Q: What does PBEsol+DMFT give for a (101) film of PdRu2Hf3 (~12 Å slab cut parallel to {310} of the cubic parent structure, with Os occupying the outermost Ru sites)?
A: The largest lasting magnetic moment of any d shell in the paramagnetic regime is 0.071 μB, the largest equal-time local magnetic moment of any d shell is 1.472 μB and the quasiparticle mass enhancement 1/Z is 1.027.

Q: What does HSE06+D3(BJ) give for CuSO3 (space group C2/m)?
A: The calculated electronic gap between occupied and empty levels is 2.744 eV and the largest on-site spin moment is 0.728 μB.

Q: What does r2SCAN give for Ni6In2C (space group Fm-3m)?
A: The average DOS within approximately ±0.2 eV of the Fermi level is 0.634 states/eV per atom.

Task: estimate the PBEsol result for titanium monoboride (TiB) (space group Pnma).
Answer: average DOS within approximately ±0.2 eV of the Fermi level 0.502 states/eV per atom

Q: What does vdW-DF give for PtCs2SSe (space group Imm2) (remark: doubtful: it includes the strain energy of another functional's geometry)?
A: The E_f is -1.1 eV per atom.

Q: What does r2SCAN give for the MoCoAs2 (10-10) surface (space group P63/mmc) (14.8 Å slab)?
A: The avg. NN distance rNN is 2.380 Å, the z_max − z_min of the slab's atomic positions is 14.00 Å and the closest atom–atom distance is 2.274 Å.

Q: What does PBEsol give for the (101) surface of Sc3SnO (space group P4/mbm) (12.7 Å film)?
A: The E_surf is 1.3 J m⁻².

Q: What does GAM give for the ThLi2K2S4 (010) surface (space group C2/m) (6.2 Å slab)?
A: The ionization potential (IP) is 3.1 eV.

Q: What does r²SCAN+D3(BJ) give for a neutral In-on-Ga antisite (site 2 of 3) in In3Ga3Se5Te (space group P3m1) (48-atom cell)?
A: The mean radial displacement of the defect's first coordination shell (positive outward) is 0.133 Å and the largest atomic shift in the host crystal is 0.150 Å.

Task: estimate the rVV10 result for a sheet of Ni2MnS6 (space group C2/m) (2 monolayers).
Answer: conduction band minimum below the vacuum level 5.8 eV

Task: estimate the WC result for the LiNaTe (100) surface (space group P4/nmm) (13.4 Å slab) (remark: doubtful: it includes the strain energy of another functional's geometry).
Answer: E_surf 0.4 J m⁻²

Q: What does r2SCAN give for InY2LaO (space group P4/mmm)?
A: The a is 4.825 Å and the lattice parameter c is 5.023 Å.

Q: What does r2SCAN give for Sc2MoO6 (space group P42/mnm)?
A: The E_f is -3.1 eV per atom.

Q: What does r2SCAN give for Au3TaSeS3 (space group R3m)?
A: The transverse sound velocity vt of the polycrystalline aggregate is 1.564 km/s and the θD from elastic constants is 174.1 K.

Task: estimate the PET-OMat-S (machine-learned potential) result for a neutral Mg-on-Li antisite (next to 4 Li and 4 Si) in Li2MgSi (space group F-43m) (64-atom cell, from the pure elements).
Answer: energy of formation 0.7 eV

Task: estimate the PBEsol result for a C atom occupying a Si lattice site (C_Si) in HP-clinoenstatite magnesium metasilicate (1-in-8 replacement).
Answer: substitutional energy 5.7 eV

Q: What does LDA+U give for NiMnF6 (space group R-3)?
A: The largest on-site spin moment is 2.903 μB.

Task: estimate the PET-OMat-S (machine-learned potential) result for NiPtCoFe (space group I-4m2).
Answer: elastic constant C44 121.2 GPa, Poisson's ratio νH in the Hill approximation 0.249, isotropic aggregate VP 4.455 km/s, transverse sound velocity vt of the polycrystalline aggregate 2.575 km/s and θD from elastic constants 367.8 K

Task: estimate the r2SCAN result for Mn2PuSi2 (space group I4/mmm).
Answer: net magnetization 1.8 μB/atom

Q: What does HSE06 give for the (11-20) surface of Ru2CoNi (space group P-6m2) (3.9 Å film)?
A: The net magnetization is 1.4 μB/atom.

Task: estimate the r²SCAN+SOC result for a neutral Ge vacancy in Ba4GeP (space group P4/mmm) (24-atom cell) (remark: doubtful: the average over energy may be far from the value at the Fermi level itself, and can even change the other way).
Answer: average DOS within approximately ±0.4 eV of the Fermi level 0.690 states/eV per atom

Q: What does HISS give for GeC (space group P2/m)?
A: The calculated Eg^dir is 1.330 eV.

Task: estimate the PBEsol result for IrSr2O3 (space group Immm) (remark: without LO-TO splitting).
Answer: ω_max(Γ) 812 cm^-1

Task: estimate the HISS result for Zn2SnSiAs4 (space group I-42m).
Answer: calculated Eg^dir 1.062 eV and hole effective mass mh* harmonically averaged over directions 0.165 m_e

Task: estimate the PBEsol+D3 result for neutral antisite Se on the Te sublattice (Se_Te) in a sheet of BiCuSeTe (32-atom host supercell).
Answer: conduction band minimum below the vacuum level 4.9 eV

Task: estimate the r2SCAN result for Cu2AuPd2 (space group Cmcm) (remark: doubtful: the cell and its end members may not have kept one structure).
Answer: enthalpy of mixing ΔH_mix from the I4/mmm end members Au3Cu2 and Pd3Cu2 -51.77 meV/atom

Task: estimate the PET-OMat-S (machine-learned potential) result for Cr3Mo5N8 (space group P3m1).
Answer: bulk modulus B 298 GPa

Task: estimate the r2SCAN result for CoLaN3 (space group P-1).
Answer: volume 15 Å^3/atom

Q: What does mBEEF give for a (110) film of ZnCoIr2 (~8 Å thick)?
A: The net magnetization is 0.5 μB/atom.

Task: estimate the PET-OMat-S (machine-learned potential) result for Al2Y4La (space group R-3m).
Answer: shear modulus (VRH average) 25.66 GPa, E_Hill 65.02 GPa, elastic constant C11 88.44 GPa, elastic constant C12 32.02 GPa, elastic constant C13 18.58 GPa and elastic constant C33 103.5 GPa

Q: What does GAM give for the Al2GaC (10-10) surface (space group P63/mmc) (7.9 Å slab) (remark: doubtful: it includes the strain energy of another functional's geometry)?
A: The E_surf is 1.7 J m⁻².

Q: What does r²SCAN+SOC give for SnAgFrCl4F2 (space group C2) (remark: doubtful)?
A: The hole effective mass mh* harmonically averaged over directions is 4.036 m_e.